| compound | symmetry | method | result |
|---|---|---|---|
| Al5P3Sb2 | R3m | r2SCAN+D4 | average volume per atom 23.6 Å³ per atom |
| Br4Cl2CsSbZn | C2 | r2SCAN | density 3.547 g/cm^3; average nearest-neighbor distance 2.672 Å; unit-cell parameter a 6.753 Å; b lattice parameter 12.24 Å; unit cell dimension c 8.072 Å; β (conventional cell) 94.53 degrees |